| Compound | Space group | Case | Theory | Remark | Result |
|---|---|---|---|---|---|
| Ge2NiYZn | I-4m2 | - | r2SCAN+rVV10 | - | mean atomic volume 16.6 Å³/atom |
| BaSrCoWO6 | F-43m | - | HSE06 | not the ground state | largest local spin magnetic moment μ_spin 2.731 Bohr magnetons |
| LaYO3 | P6/mmm | (10-11) surface, 4.0 Å film | HSE12 | doubtful: it includes the strain energy of another functional's geometry | surface energy per unit area 0.67 J/m^2 |
| Cu4GaTe5(11-20) slab | R3m | d_slab = 4.2 Å | r2SCAN | - | average nearest-neighbor distance 2.534 Å; extent of the slab's atomic coordinates along the surface normal 2.992 Å; minimum atomic pair distance r_min 2.454 Å |
| InPb3Zr5 | P6_3/mcm | mercury on the indium site (HgIn), substitution level 1/4 | PBEsol | - | mean density of states in a window of roughly ±0.4 eV centred on E_F 0.697 states/eV per atom |
| Fe2S2Tl(100) slab | I4/mmm | d_slab = 5.4 Å | PBEsol | doubtful | surface energy per unit area 1.08 J/m^2 |
| BiIn2Sr | Pmmn | - | r2SCAN | - | lattice parameter a 4.782 Å; unit cell dimension b 6.755 Å; lattice constant c 7.984 Å; calculated density 6.777 g/cc; average nearest-neighbor distance 3.209 Å; minimum atomic pair distance r_min 3.068 Å |
| Pb4SeTe3 | Pmmm | neutral Pb vacancy (site 3 of 3), 32-atom cell, from the pure elements | MACE-MPA-0 (machine-learned potential) | - | formation energy E_f 1.61 eV |
| InSe3Sn | P-1 | neutral tin interstitial (Sn_i), pure-element reservoirs, 30-atom supercell | LDA | doubtful: it includes the strain energy of another functional's geometry | formation energy E_f -0.83 eV |
| Y2V2O7 | Fd-3m | Sc substituting for V, 1 in 8 | r2SCAN | doubtful: the average over energy may be far from the value at the Fermi level itself, and can even change the other way | mean density of states in a window of roughly ±0.4 eV centred on E_F 0.199 states/eV per atom |
| AlCu2(11-20) slab | P-3m1 | d_slab = 8.2 Å | r2SCAN | doubtful | mean density of states in a window of roughly ±0.2 eV centred on E_F 0.376 states/eV per atom |
| Sc2InGa4AlAs8 | Pm | - | LDA | - | mean atomic volume 24.2 Å³/atom |